1.56 at.% B-substituted Si (Fd-3m, impurity density 7.7×10²⁰ cm⁻³), neutral dopants in a periodic supercell, undoped r2SCAN lattice parameters, without SOC by HSE06 on r2SCAN geometries (remark: not checked against measurements) => dopant scattering potential for holes (rms matrix element times cell volume, between states 0.58 Å⁻¹ apart and 0.29 eV from the band edge) 31 eV Å³